Simulation summary

Compound & Space group & System & Method & Calculated band gap [eV] & lab value \\
\hline
orthorhombic InVO$_4$ & - & (001) biaxial strain, ε = +2% & DD-r²SCANH & 6.0 & - \\
SrPdZnAsSb & P4/nmm & - & r²SCAN+SOC & 0.0 & - \\
LaYLu$_2$O$_6$ & P4/mmm & - & hybrid DFT (HSE06) & 3.0 & - \\
MnRu$_5$Ga$_4$ & P4/mmm & - & DFT (r2SCAN) & 0.0 & - \\
NbN & Cmcm & lattice parameters set to MoN values & WC & 0.0 & unstrained NbN (phase not stated): band gap 0 eV (a metal, no gap) \\
ordered In$_{0.125}$Al$_{0.875}$As$_{0.875}$Sb$_{0.125}$ & Cm & - & hybrid DFT (HSE06) & 1.8 & - \\
BaMn$_2$In$_2$ & I4/mmm & - & hybrid DFT (HSE06) & 0.0 & - \\
SnBrI & Pnma & (001) biaxial strain, ε = +1% & rVV10 & 2.1 & - \\